Computed values

| Compound | Space group | Theory | Density of states within about 0.2 eV of the Fermi level [states/eV per atom] | Mean Fermi velocity [10⁵ m/s] | Drude plasma energy (mean over directions) [eV] | Drude plasma energy (in the basal plane) [eV] | Drude plasma energy (along c) [eV] | Resistivity times mean free path, ρλ (mean over directions) [10⁻¹⁶ Ω m²] |
|---|---|---|---|---|---|---|---|---|
| tetragonal TaPt3 | P4/mmm | r2SCAN meta-GGA | 0.729 | 5.799 | 6.986 | 7.968 | 4.405 | 6.639 |